First-principles data

HfO2: the (−111) surface of monoclinic HfO2 with 3 F and 3 H added, structure 06846b was studied in PBEsol, where its energy referenced to the starting point equals -0.38 eV.

Within PBEsol, Si: silicon with 1 Au, 2 C and 2 H added, and 2 Si removed, structure 4f9863 is found to have an energy referenced to the starting point of -3.87 eV.

Within r2SCAN, SiC: 4H-SiC with 2 C added, structure 3cbb56 is found to have an energy referenced to the starting point of -5.43 eV.

Within PBEsol, Ru: the Ru(0001) surface with 2 Cl and 1 Cu added, and 1 Ru removed, structure 4653f4 is found to have an energy referenced to the starting point of -0.27 eV.

Within PBEsol, GaN: GaN with 1 C, 1 O and 1 H added, and 2 Ga and 1 N removed, structure a5344d is found to have an energy referenced to the starting point of 0.08 eV.

TiN: the TiN(001) surface with 2 O and 1 H added, and 1 N removed, structure 94483c was studied in r2SCAN, where its energy referenced to the starting point equals -0.49 eV.